Computed values

With r2SCAN, we obtain for trigonal Sn2CaSe3 in P-3m1, no. 164 a CBM effective mass of 0.19 m_0.

With r2SCAN, we obtain for tetragonal CaRb2Cl2I2 in I4/mmm, no. 139 a CBM effective mass of 0.35 m_0.

Calculations on rhombohedral BiTl2CsF6 in R3, no. 146 with N12 yield a CBM effective mass of 1.18 m_0.

Calculations on rhombohedral Li2NaO3 in R32, no. 155 with r2SCAN+D3(BJ)-ATM yield a CBM effective mass of 0.69 m_0.

Calculations on tetragonal In4GeSb2Se in I-42m, no. 121 with HSE06 (remark: doubtful: the gap is so narrow that the bands may be inverted) yield a CBM effective mass of 0.02 m_0.

With r2SCAN, we obtain for trigonal Al2In4PAs5 in P3m1, no. 156 a CBM effective mass of 0.07 m_0.

With PBEsol, we obtain for RbYTe2 in R3m a CBM effective mass of 0.51 m_0.

Calculations on tetragonal CdK2SiSe4 in I-4, no. 82 with r2SCAN yield a CBM effective mass of 0.30 m_0.

Calculations on rhombohedral Al7P3As4 in R3m, no. 160 with GAM yield a CBM effective mass of 0.38 m_0.

With TASK, we obtain for hexagonal Zn2BeSTe2 in P63mc, no. 186 a CBM effective mass of 0.24 m_0.

Calculations on rhombohedral CdK4N2 in R-3m, no. 166 with PBEsol yield a CBM effective mass of 0.31 m_0.

Calculations on triclinic SnSi5C6 in P1, no. 1 with r2SCAN yield a CBM effective mass of 0.32 m_0.